Simulation summary

FeCrNa₆Si₂C₂O₁₄ [Pm, no. 6]
functional: BEEF-vdW
remark: not the ground state; doubtful: it includes the strain energy of another functional's geometry
enthalpy of mixing ΔH_mix from the P21/m end members Na₃CrSiCO₇ and Na₃FeSiCO₇: 0.822 meV per atom